* 2H-silver indium oxide: PBEsol computed band gap 0.29 eV [expt.: AgInO2 (α, delafossite, R-3m): band gap = 1.92 eV]
* MnNiAlSn (F-43m, no. 216): PBE formation energy 0.15 eV/atom
* Li2HfWO6 (R3, no. 146): HSE06@PBE computed smallest direct gap 4.942 eV
* SrCuSb (F-43m, no. 216): PET-OMat-S (machine-learned potential) bulk modulus 46 GPa
* ordered AlP0.5Sb0.5 (R3m, no. 160), uniaxial strain ∥ [0001]: -3%, transverse dimensions constant: WC hole mass (harmonic mean over directions) 0.226 m_e
* titanium disulfide (TiS2) (P-3m1, no. 164), +0.5% biaxial strain parallel to (0001): LDA lowest optical phonon at the zone centre (negative if imaginary) 168.7 cm⁻¹
* K2Sr2Si2O7 (P-3, no. 147): PBE volume 17.8 Å³/atom
* LuGa2AlSe6 (R3, no. 146): PBEsol volume 22.5 Å³/atom
* Sn4CdS3Te2 (R3m, no. 160): PBE formation energy -0.35 eV/atom
* ErCo9Si4 (I4/mcm, no. 140): PBE formation energy -0.48 eV/atom
* SnSiGe2 (R3m), +1% biaxial strain in the (0001) plane: GFN1-xTB (tight binding) volume 25.7 Å³/atom
* PtPd3Ge2Si2 (Pm), at 6 GPa: r²SCAN lattice constant a 5.611 Å, lattice constant b 3.518 Å, lattice constant c 6.091 Å, density 9.885 g/cm³, mean distance to the nearest neighbour 2.435 Å, shortest distance from Pt to its first shell of neighbours 2.396 Å